{"compound": "a single Mo adatom on Al(111) with Ga in a quarter of its top layer", "method": "transition-state theory on RPBE with r2SCAN+rVV10's prefactor", "remark": "not checked against measurements; the adatom is only metastable, as it can enter the surface; a lower route may have been missed; the adatom is metastable, as it's lower once it enters or rearranges the surface; functionals disagree on its spin; the added element's arrangement is assumed", "rate per path of hopping in the easiest direction (25 °C) [s⁻¹]": 150000, "rate per path of hopping in the easiest direction (100 °C) [s⁻¹]": 4.7e+06, "rate per path of hopping in the easiest direction (250 °C) [s⁻¹]": 2.4e+08, "rate per path of hopping in the easiest direction (400 °C) [s⁻¹]": 2.1e+09}